V_As defect in the interface region of Al2O3 on In0.5Ga0.5As(110) (0.6 Å into the In0.5Ga0.5As from interface 1, the upper (110) face of In0.5Ga0.5As against Al2O3, at a site bonded to 1 Al + 2 Ga + 1 In) was studied in TASK (remark: one site in one model; the same calculation in HSE06 missed its lab check), where its defect effective U parameter centered on charge state +2 equals -0.27 eV and its defect effective U parameter centered on charge state +1 equals 1.02 eV.
Within r2SCAN, a Ga vacancy near the interface of Al2SiO5 on GaN(0001) (3.5 Å into the GaN from interface 1, the Ga face, (0001), of GaN against Al2SiO5, at a site bonded to 4 N) (remark: one site in one model; the defect moves or rebonds away from this site; includes a wider rearrangement of the stack; not converged with the cell's size; the same calculation in HSE06 missed its lab check) is found to have a defect effective U parameter centered on charge state +2 of 0.77 eV and a defect effective U parameter centered on charge state +1 of -0.43 eV.
Within HISS, V_Si near the interface of HfO2/SiO2 on Si(110) (0.8 Å into the Si from interface 1, the upper (110) face of Si against SiO2, at a site bonded to 1 O + 3 Si) (remark: one site in one model; includes a wider rearrangement of the stack; the carrier is trapped on other atoms nearby; the same calculation in HSE06 missed its lab check) is found to have a defect effective U parameter centered on charge state 0 of 1.56 eV and a defect effective U parameter centered on charge state -1 of 0.16 eV.
a near-interfacial O vacancy in the HfO2/InP(001) heterostructure (In-terminated substrate) (3.3 Å into the amorphous HfO2 from interface 1, the upper cation-terminated (001) face of InP against HfO2, at a site bonded to 4 Hf) was studied in HSE06 (remark: one site in one model; not converged with the cell's size; a lower structure may be missing; this method missed its lab check), where its defect effective U parameter centered on charge state +1 equals -2.72 eV.
Within r2SCAN, an O vacancy near the interface of orthorhombic Hf0.5Zr0.5O2(100) on amorphous Al2O3 (0.1 Å into the amorphous Al2O3 from interface 2, at a site bonded to 2 Al + 1 Hf + 1 Zr) (remark: one site in one model; a broken-symmetry spin state; the same calculation in HSE06 missed its lab check) is found to have a defect effective U parameter centered on charge state -1 of 0.32 eV.
interstitial O near the interface of amorphous Al2O3 on bixbyite In2O3(001) (0.0 Å into the amorphous Al2O3 from interface 2, bonded to 1 Al + 1 In + 1 O at charge +2, bonded to 4 In at charge -2) was studied in TASK (remark: one site in one model; the defect moves or rebonds away from this site; its depth differs with its charge; the same calculation in HSE06 missed its lab check), where its defect effective U parameter centered on charge state 0 equals 1.26 eV and its defect effective U parameter centered on charge state -1 equals -0.27 eV.
Within HISS, a Si vacancy near the interface of SiO2 on Si(001) under 1.5% biaxial tension (d = 2.1 Å into Si from interface 1, 4 bonded Si neighbours) (remark: one site in one model; the defect moves or rebonds away from this site; includes a wider rearrangement of the stack; its rebonding leaves an atom further out short of a bond; the same calculation in HSE06 missed its lab check) is found to have a defect effective U parameter centered on charge state 0 of 0.43 eV.
Within TASK, a single Si vacancy in the near-interface region of HfO2 on (001)-oriented Si (3.0 Å into the Si from interface 2, the lower (001) face of Si against HfO2, at a site bonded to 4 Si) (remark: one site in one model; a nearby site is lower; a lower state of another sort isn't counted; not converged with the cell's size; a broken-symmetry spin state; the same calculation in HSE06 missed its lab check) is found to have a defect effective U parameter centered on charge state +1 of 0.23 eV and a defect effective U parameter centered on charge state 0 of 0.65 eV.